adsorbate-free Mo (110) facet, C atom (in C6H5CoO; bonded to H, 2 C and Co; one of 5 alike) of the adsorbed product of the step CoCp(CO)2 → Co(C5H5)(CO)* + CO*, surface coverage 0.89 nm⁻² | r²SCAN on r²SCAN+rVV10 geometries (remark: the product may have lower forms) | ground-state QTAIM charge of C: -0.06 e | final-state partial charge on C from Bader analysis, including the charge of the core hole: -1.23 e | core-hole-induced increase in the adsorbate's Bader electron count (overestimates CT): 0.80 | highest minus lowest initial-state C 1s core-level shift (CLS) among like atoms: 0.24 eV
α-cristobalite SiO2(101) with 4.9 single silanols per nm², C atom (in C12H34HfN4; bonded to 2 H, N and C; one of 4 alike) of reacted Hf(NEtMe)4 (turned into C12H34HfN4 (with H2 from the slab, on O)), coverage 0.61 per nm² | r²SCAN on r²SCAN+rVV10 geometries (remark: other products may be lower) | ground-state QTAIM charge of C: 0.31 e | final-state partial charge on C from Bader analysis, including the charge of the core hole: -0.80 e | core-hole-induced increase in the adsorbate's Bader electron count (overestimates CT): 0.07 | highest minus lowest initial-state C 1s core-level shift (CLS) among like atoms: 0.24 eV
hydroxylated m-ZrO₂(1̄11) slab with 4.5 bridge-bonded OH per nm² of surface, C atom (in C2F3O2; bonded to 2 O and C) of reacted CF3COOH (split into C2F3O2 (on Zr) and H (on O)), surface coverage 0.75 nm⁻² | r²SCAN on r²SCAN+rVV10 geometries (remark: other products may be lower) | ground-state QTAIM charge of C: 1.81 e
Si(100)-(2×1), with one H on each dimer atom, C atom (in C4H10Al; bonded to 3 H and C; one of 2 alike) of the adsorbed product of the step Si-H* + AlEt3 → Si-AlEt2* + C2H6, coverage 0.85 per nm² | r²SCAN on r²SCAN+rVV10 geometries (remark: the product may have lower forms) | ground-state QTAIM charge of C: -0.01 e | final-state partial charge on C from Bader analysis, including the charge of the core hole: -1.10 e | core-hole-induced increase in the adsorbate's Bader electron count (overestimates CT): 0.15
clean α-Al₂O₃(0001) surface, C atom (bonded to 3 H and C; C-C 1.52 Å; one of 3 alike) of intact adsorbed W(NtBu)2(NMe2)2, surface coverage 0.73 nm⁻² | r²SCAN on r²SCAN+rVV10 geometries | ground-state QTAIM charge of C: 0.04 e | final-state partial charge on C from Bader analysis, including the charge of the core hole: -1.10 e | core-hole-induced increase in the adsorbate's Bader electron count (overestimates CT): 0.15 | highest minus lowest initial-state C 1s core-level shift (CLS) among like atoms: 0.38 eV
O-terminated TiN(111) (1 ML of O on the sites of the next N layer, with H on one third of the O atoms), C atom (in C2H8N, which has no bond to the surface; bonded to 3 H and N; one of 2 alike) of reacted HNMe2 (turned into C2H8N (with H from the slab, with no bond to the surface)), surface coverage 1.08 nm⁻² | r²SCAN on r²SCAN+rVV10 geometries (remark: an idealized termination; other products may be lower) | ground-state QTAIM charge of C: 0.34 e
bare amorphous InGaZnO4, C atom (bonded to 3 H and Si; one of 3 alike) of intact adsorbed SiHMe3, coverage 0.86 per nm² | r²SCAN on r²SCAN+rVV10 geometries (remark: one small patch, and a learned potential made the glass; at best metastable, as a reacted form is lower) | ground-state QTAIM charge of C: -0.78 e | final-state partial charge on C from Bader analysis, including the charge of the core hole: -1.43 e | core-hole-induced increase in the adsorbate's Bader electron count (overestimates CT): 0.11 | highest minus lowest initial-state C 1s core-level shift (CLS) among like atoms: 0.06 eV
β-Si3N4(0001) with 6.0 NH2 and 6.0 NH per nm², C atom (in C5H13O2Si; bonded to 3 H and O; 3.2 Å above the adsorbate-free surface's top heavy atom) of the adsorbed product of the step N-H* + Si(nPr)(OMe)3 → N-Si(nPr)(OMe)2* + MeOH, coverage 0.67 per nm² | r²SCAN on r²SCAN+rVV10 geometries (remark: the product may have lower forms) | ground-state QTAIM charge of C: 0.49 e | final-state partial charge on C from Bader analysis, including the charge of the core hole: -0.56 e | core-hole-induced increase in the adsorbate's Bader electron count (overestimates CT): 0.10